r2SCAN+rVV10 run on clean Cu(111), reaction [C2H2N3]* + Ru(tmm)(CO)3 → [C2H2N3]Ru(tmm)(CO)2* + CO (Ru(tmm)(CO)3 = tricarbonyl(trimethylenemethane)ruthenium) at a full inhibitor layer of 1,2,4-triazole (bound by triazole → C2H2N3* + ½ H2; 5.4 per nm²), 1.48 nm² cell (remark: an unconfirmed saddle) finished: transition-state Ru–N distance (reacting atoms) = 2.17 Å, transition-state Ru–C distance (reacting atoms) = 2.60 Å
r2SCAN+rVV10 run on pristine (100) surface of TiN, reaction [C6H6N]* + Ru(cymene)(chd) → [C6H6N]Ru(cymene)* + chd (Ru(cymene)(chd) = (1,3-cyclohexadiene)(p-cymene)ruthenium) at a full inhibitor layer of aniline (bound by aniline → C6H6N* + ½ H2; 4.5 per nm²), less one molecule per cell,, 1.78 nm² cell (remark: a spectator ligand has slipped on or left its metal; an unconfirmed saddle) finished: transition-state Ru–N distance (reacting atoms) = 2.33 Å, minimum reacting Ru-C separation at the transition state among 4 = 2.16 Å, longest of the 4 reacting Ru–C distances at the transition state = 3.10 Å
r2SCAN+rVV10 run on unpassivated a-Al2O3 slab without adsorbates, reaction [C6H6N]* + Ru(tmm)(CO)3 → [C6H6N]Ru(tmm)(CO)2* + CO (Ru(tmm)(CO)3 = tricarbonyl(trimethylenemethane)ruthenium) at a full inhibitor layer of aniline (bound by aniline → C6H6N* + H*; 2.7 per nm²), 1.11 nm² cell (remark: an unconfirmed saddle; one patch of a glass that a learned potential made) finished: transition-state Ru–N distance (reacting atoms) = 2.89 Å, transition-state Ru–C distance (reacting atoms) = 2.78 Å